Calculated properties

At the HSE level, a titanium dopant on a silicon site paired with a missing carbon atom in 4H-SiC (in its lowest form at each charge) (remark: not checked against measurements) shows a transition level above valence band (+2/+1) of 0.86 eV, a pressure coefficient of the transition level's height above the valence band (+2/+1) of -4 meV/GPa and a pressure coefficient of the transition level's depth below the conduction band (+2/+1) of 6 meV/GPa. According to r²SCAN, interstitially incorporated Ir in amorphous ZrSiO4 (mean over cells' lowest sites) (remark: not checked against measurements; a learned potential made the glass) has a transition level above valence band (+3/+2) of 1.30 eV, a transition level above valence band (+2/+1) of 1.69 eV, a transition level above valence band (+1/0) of 2.94 eV and a transition level above valence band (0/-1) of 3.04 eV. According to rev-vdW-DF2, a vacancy of In beside an adatom of H in free-standing monolayer InSe (remark: one charge is never the lowest in HSE06 (negative U); such values missed their lab check) has a transition level above valence band (+1/0) of -0.12 eV, a transition level below conduction band (+1/0) of 1.58 eV and a transition level relative to the vacuum level (+1/0) of -6.28 eV. According to DD-r2SCAN, a phosphorus dopant on a germanium site paired with a missing germanium atom in zinc-blende SiGe (space group F-43m) (an ordered alloy, net spin 1 μB at charge 0 and 0 μB at charge -1) (remark: the same atoms are lower as another defect; it has rearranged away from the named sites) has a transition level above valence band (0/-1) of 0.53 eV and a transition level below conduction band (0/-1) of 0.57 eV. At the DD-RSH-CAM level, a hydrogen dopant on a phosphorus site in GaAl3P4 (space group P-43m) (an ordered alloy) (remark: a charge may not be stable) shows a transition level above valence band (0/-1) of 2.25 eV, a transition level below conduction band (0/-1) of 0.20 eV, a transition level above valence band (-1/-2) of 2.29 eV and a transition level below conduction band (-1/-2) of 0.16 eV. At the HSE level, a missing titanium atom in tetragonal SrTiO3 (space group I4/mcm) (net spin 1 μB at charge -1 and 0 μB at charge -2, in a metastable form at charge -1) (remark: one charge is never the lowest (negative U); depends on the cell's size; the host itself traps this carrier about as well; may include a distortion of the host itself) shows a transition level above valence band (-1/-2) of 0.49 eV and a transition level below conduction band (-1/-2) of 2.87 eV. At the DD-r2SCAN level, Sb on Hf's site in HfZrO4 (space group Pc) (net spin 1 μB at charge -2 and 0 μB at charge -3, in a metastable form at charge -3) (remark: one charge is never the lowest (negative U); the same atoms are lower as another defect) shows a transition level above valence band (-2/-3) of 5.36 eV and a transition level below conduction band (-2/-3) of 0.97 eV. According to HSE, a manganese dopant on a molybdenum site in 2H-MoSe2 (space group P63/mmc) (remark: less sure for a partly filled d or f shell; a charge may not be stable; this method missed its lab check) has a transition level above valence band (-1/-3) of 1.15 eV and a transition level below conduction band (-1/-3) of 0.26 eV. According to HSE06 + a hydrogenic model with r2SCAN's band mass, interstitial Au in rock-salt PbSe (space group Fm-3m) (remark: a lower state may be missing; spin-orbit coupling matters here, and is left out; less sure for a partly filled d or f shell; this method missed its lab check) has a transition level above valence band (+1/0) of 0.72 eV and a transition level below conduction band (+1/0) of 0.00 eV. According to HSE, a carbon dopant on a nitrogen site paired with a magnesium dopant on a silicon site in beta-Si3N4 (in its lowest form at each charge) (remark: not checked against measurements) has a transition level above valence band (0/-1) of 1.59 eV, a pressure coefficient of the transition level's height above the valence band (0/-1) of 1 meV/GPa and a pressure coefficient of the transition level's depth below the conduction band (0/-1) of 13 meV/GPa. At the r2SCAN with HSE06 band edges level, an interstitial titanium atom in Al8SbAs7 (space group F-43m) (an ordered alloy) (remark: a lower state may be missing; less sure for a partly filled d or f shell) shows a transition level above valence band (+2/+1) of 0.56 eV and a transition level below conduction band (+2/+1) of 1.09 eV. At the r²SCAN level, N on O's site next to P on Ge's site in alpha-quartz GeO2 (space group P3121) (in its lowest form at each charge) (remark: the pair may not be bound; not checked against measurements) shows a transition level above valence band (+1/0) of 1.19 eV, a pressure coefficient of the transition level's height above the valence band (+1/0) of 7 meV/GPa and a pressure coefficient of the transition level's depth below the conduction band (+1/0) of 34 meV/GPa.